First-principles data

Calculations on Fd-3m LuRh2(110) on Fm-3m MgO(100) with r²SCAN+rVV10 with HSE06 band edges (remark: this method failed a lab check: a barrier's change between two metals on one substrate) yield an electron barrier of 2.25 eV and a hole barrier of 4.44 eV.
Calculations on the Pd2Si/InAs(110) metal-semiconductor junction with r²SCAN with HSE06 band edges (remark: this method failed a lab check: a barrier's change between two contacts on one III–V crystal; this method failed a lab check: a barrier's change between two nitrides or other such compounds on Si or Ge) yield an electron barrier of -0.450 eV and a hole barrier of 0.699 eV.
With r²SCAN+rVV10 with HSE06 band edges, we obtain for trigonal PdTe2(0001) on top of hexagonal MoTe2(0001), lattice match 2 (remark: this method failed a lab check: a barrier's change between two metals on one substrate) an electron barrier of 0.659 eV and a hole barrier of 0.549 eV.
Calculations on cubic Au(100) on top of rhombohedral ScAlCO(10-11) with r²SCAN+rVV10 with HSE06 band edges (remark: this method failed a lab check: a barrier's change between two metals on one substrate) yield an electron barrier of 0.936 eV and a hole barrier of 0.233 eV.
With r²SCAN+rVV10 with HSE06 band edges, we obtain for P63/mmc Ti(0001) on Pm-3m BaSnO3(100), fit 2 (remark: this method failed a lab check: a barrier's change between two metals on one substrate) an electron barrier of -0.756 eV and a hole barrier of 3.34 eV.
With r²SCAN+rVV10 with HSE06 band edges, we obtain for P6/mmm LaCu2(0001) on Fm-3m MgO(100) (remark: this method failed a lab check: a barrier's change between two metals on one substrate) an electron barrier of 3.20 eV and a hole barrier of 3.50 eV.
With r²SCAN with HSE06 band edges, we obtain for the Sb/Ga2AsSb(110) metal-semiconductor junction (remark: this method failed a lab check: a barrier's change between two contacts on one III–V crystal; this method failed a lab check: a barrier's change between two nitrides or other such compounds on Si or Ge) an electron barrier of 0.175 eV and a hole barrier of 0.236 eV.
Calculations on the Sc3Si5/GaP(001) metal-semiconductor junction with r²SCAN with HSE06 band edges (remark: this method failed a lab check: a barrier's change between two contacts on one III–V crystal; this method failed a lab check: a barrier's change between two nitrides or other such compounds on Si or Ge) yield an electron barrier of 0.946 eV and a hole barrier of 1.29 eV.
With r²SCAN+rVV10 with HSE06 band edges, we obtain for cubic Pt(110) on top of tetragonal BaTiO3(100), lattice match 3 (remark: this method failed a lab check: a barrier's change between two metals on one substrate) an electron barrier of 0.566 eV and a hole barrier of 2.72 eV.
With r²SCAN+rVV10 with HSE06 band edges, we obtain for P63/mmc Tc(10-11) on P63mc AlN(11-20) (remark: this method failed a lab check: a barrier's change between two metals on one substrate) an electron barrier of 2.92 eV and a hole barrier of 2.73 eV.
Calculations on cubic TiN(100) on top of cubic BaO(100) with r²SCAN+rVV10 with HSE06 band edges (remark: this method failed a lab check: a barrier's change between two metals on one substrate) yield an electron barrier of 0.0476 eV and a hole barrier of 3.18 eV.
Calculations on R-3m Pt3Te4(0001) on Pnma LaYO3(110) with r²SCAN+rVV10 with HSE06 band edges (remark: this method failed a lab check: a barrier's change between two metals on one substrate) yield an electron barrier of 4.11 eV and a hole barrier of 2.24 eV.
With r²SCAN+rVV10 with HSE06 band edges, we obtain for Im-3m Fe(111) on Fm-3m Cs2ZrCl6(111) (remark: this method failed a lab check: a barrier's change between two metals on one substrate) an electron barrier of 0.542 eV and a hole barrier of 4.38 eV.
Calculations on hexagonal Ru7B3(11-20) on top of cubic RbCl(110) with r²SCAN+rVV10 with HSE06 band edges (remark: this method failed a lab check: a barrier's change between two metals on one substrate) yield an electron barrier of 2.11 eV and a hole barrier of 4.19 eV.
Calculations on Nb on ZnS(001) with r²SCAN with HSE06 band edges (remark: this method failed a lab check: a barrier's change between two contacts on one III–V crystal; this method failed a lab check: a barrier's change between two nitrides or other such compounds on Si or Ge) yield an electron barrier of 1.16 eV and a hole barrier of 2.20 eV.
Calculations on hexagonal NbN(10-10) on top of orthorhombic SrHfO3(010) with r²SCAN+rVV10 with HSE06 band edges (remark: this method failed a lab check: a barrier's change between two metals on one substrate) yield an electron barrier of 3.17 eV and a hole barrier of 2.58 eV.